{"formula": "InF2⁻ formation by gas-phase elimination of atomic I from InF2I⁻", "xc": "ωB97M-V//ωB97X-D3(BJ)", "remark": "not checked against measurements", "dissociation energy D_0 [eV]": 1.78}
{"formula": "low-density a-InGaZnO4 model with ρ = 5.53 g·cm⁻³", "case": "O atom (neighbours Ga at 1.89 Å (which has 4 O), Ga at 1.90 Å (4 O), Ga at 1.97 Å (4 O); 3.83 Å from the defect) at an O vacancy (charge +2; the missing O was bonded to 2 In and 1 Ga; nearest metals In at 2.5 Å, Ga at 3.0 Å, In at 3.0 Å, Zn at 3.1 Å and In at 3.3 Å), 1 eV smearing, energy calibration from the experimental ZnO peak position", "xc": "LAK with a full core hole on r2SCAN geometries", "remark": "such values missed their lab check; a learned potential made the glass", "oxygen K-edge XAS onset (0.25 Mb cross-section threshold) [eV]": 532.99, "centroid energy of the O K-edge absorption spectrum between 528 and 548 eV [eV]": 538.46, "E_peak (O K-edge XAS, peak 1 of 2) [eV]": 535.1, "energy position of oxygen K-edge XANES peak 2 of 2 [eV]": 540.4}
{"formula": "wurtzite GaN", "sg": "P63mc", "case": "F on N's site next to a vacancy of Ga, charge 0, spin 1/2, about C1 symmetry, nucleus: N with 4 Ga at 1.94 to 1.96 Å, 2.98 Å from the atom with the most spin", "xc": "hybrid DFT (HSE06)", "¹⁴N isotropic hyperfine coupling constant [MHz]": 4.54, "b(¹⁴N) in A∥ = a + 2b [MHz]": 1.93, "C_Q(¹⁴N) [MHz]": 0.07, "spin density integrated over the atom's Voronoi cell [electrons]": 0.033, "spin-up minus spin-down s occupation in the atom's PAW sphere [electrons]": 0.002, "integrated p spin density inside the atomic PAW sphere [electrons]": 0.024}
{"formula": "a shorted capacitor of tetragonal (P4mm) BaTiO3 (001) between SrO-ended SrRuO3(001) electrodes", "case": "17 cation planes thick, ending in TiO2, at -0.6% biaxial strain, cubic perovskite SrRuO3 strained to fit the film, abrupt single-domain model", "xc": "r2SCAN+rVV10", "remark": "not checked against measurements; sensitive to spin", "out-of-plane electric field in the film (negative when opposite to the polarization) [MV/cm]": -2.8}
{"formula": "β-ZrF4(100)", "case": "reaction Zr* + 4 F* + NH3(g) → Zr vacancy + ZrF3(NH2)(g) + HF(g) at a top Zr atom (originally bonded to 6 F), 1.54 nm² cell", "xc": "ωB97M-V//r2SCAN+rVV10", "remark": "r2SCAN+rVV10 missed its lab check on which materials etch", "overall reaction energy per removed atom [eV]": 4.71}
{"formula": "interstitial H in a stack of amorphous Al2O3 between Mo(110) electrodes with 6.2 more O per nm²", "case": "3.3 Å deep in the electrode from interface 1, areal density 8.9×10¹³ cm⁻²", "xc": "hybrid DFT (HSE06)", "remark": "one site in one model", "QTAIM atomic charge of H [e]": -0.54}
{"formula": "dissociative ionization of gaseous CHFCl2 into CHFCl + Cl⁺ + 2 e⁻ by electron impact", "xc": "r2SCAN-D4//ωB97X-D3(BJ)", "0 K thermochemical limit for the reaction [eV]": 16.31}
{"formula": "rupture of the B–O linkage in [B(OH)3-OSiH3]⁻, a molecular cluster model of borosilicate glass, on reaction with HF2⁻ under aqueous conditions", "case": "dissociative mechanism, 3 additional explicit waters, etchant concentration 1 mol/L", "xc": "PBE0-D3(BJ)/SMD//B3LYP-D4", "remark": "this method missed its lab check; continuum solvation is poor at so high a charge", "ΔG_RC relative to isolated reactants (T = 25 °C) [kJ/mol]": 17.0, "Gibbs energy of the first transition state relative to the separated reactants (B-O breaks and H transfer, 25 °C) [kJ/mol]": 41.2, "Gibbs energy of the reaction intermediate referenced to the infinitely separated reactants (after bond scission, with no group in its place, 25 °C) [kJ/mol]": -4.5, "Gibbs energy at 25 °C of the second transition state, where the boron–fluorine bond forms, referenced to infinitely separated reactants [kJ/mol]": 33.7, "Gibbs free energy change from the separated reactants to the product complex at 25 °C [kJ/mol]": 4.6}